DFT results

Ba3LaRu2Ta2O12 (space group Pn-3m) was studied in DFT (r2SCAN), where its energy gain of noncollinear order over the lowest collinear state equals 0.0 meV per magnetic atom, its stabilisation energy of non-collinear magnetic order at fixed crystal structure equals 0.0 meV per magnetic atom, its noncoplanar stabilization energy relative to the most stable coplanar or collinear spin configuration equals 0.0 meV per magnetic atom, its energy gain ΔE of the lowest spin order identified, collinear or noncollinear, vs. the candidate's own order equals 0.0 meV per magnetic atom, its net moment per magnetic atom from an unconstrained noncollinear calculation equals 0.50 μB and its net magnetization after relaxing the spin orientations equals 0.04 T.
Within DFT (r2SCAN), neodymium iridate (space group Fd-3m) is found to have an energy gain of noncollinear order over the lowest collinear state of 0.0 meV per magnetic atom, a stabilisation energy of non-collinear magnetic order at fixed crystal structure of 0.0 meV per magnetic atom, a noncoplanar stabilization energy relative to the most stable coplanar or collinear spin configuration of 0.0 meV per magnetic atom, an energy gain ΔE of the lowest spin order identified, collinear or noncollinear, vs. the candidate's own order of 0.0 meV per magnetic atom and an E<sub>FM</sub> − E<sub>min</sub> (minimum over collinear and non-collinear orders) of 0.0 meV per magnetic atom.
Within DFT (r2SCAN), Zr<sub>4</sub>Mn<sub>3</sub>Fe<sub>3</sub>Si<sub>2</sub> (space group P-6m2) is found to have an energy gain of noncollinear order over the lowest collinear state of 0.0 meV per magnetic atom, a stabilisation energy of non-collinear magnetic order at fixed crystal structure of 0.0 meV per magnetic atom, a noncoplanar stabilization energy relative to the most stable coplanar or collinear spin configuration of 0.0 meV per magnetic atom, an energy gain ΔE of the lowest spin order identified, collinear or noncollinear, vs. the candidate's own order of 0.0 meV per magnetic atom, a net moment per magnetic atom from an unconstrained noncollinear calculation of 0.92 μB and a net magnetization after relaxing the spin orientations of 0.35 T.
Within DFT (r2SCAN), antiperovskite manganese nickel nitride is found to have an energy gain of noncollinear order over the lowest collinear state of 17.9 meV per magnetic atom, a stabilisation energy of non-collinear magnetic order at fixed crystal structure of 23.2 meV per magnetic atom, a noncoplanar stabilization energy relative to the most stable coplanar or collinear spin configuration of 0.0 meV per magnetic atom, an energy gain ΔE of the lowest spin order identified, collinear or noncollinear, vs. the candidate's own order of 17.9 meV per magnetic atom, a ∠(S<sub>i</sub>, S<sub>j</sub>) for the closest spins that are neither parallel nor antiparallel of 120 ° and a net moment per magnetic atom from an unconstrained noncollinear calculation of 0.00 μB.
Ru<sub>2</sub>TaO<sub>6</sub> (space group P4<sub>2</sub>/mnm) was studied in DFT (r2SCAN), where its energy gain of noncollinear order over the lowest collinear state equals 0.0 meV per magnetic atom, its stabilisation energy of non-collinear magnetic order at fixed crystal structure equals 0.0 meV per magnetic atom, its noncoplanar stabilization energy relative to the most stable coplanar or collinear spin configuration equals 0.0 meV per magnetic atom, its energy gain ΔE of the lowest spin order identified, collinear or noncollinear, vs. the candidate's own order equals 0.0 meV per magnetic atom, its net moment per magnetic atom from an unconstrained noncollinear calculation equals 0.00 μB and its net magnetization after relaxing the spin orientations equals 0.00 T.